With r²SCAN+SOC, we obtain for a neutral Si vacancy (site 5 of 15) in trigonal ordered Sn0.0625Si0.9375 (P3m1, no. 156) (supercell of 64 atoms, under silicon-rich conditions) (remark: doubtful: it includes the strain energy of another functional's geometry) a defect formation energy of 2.92 eV.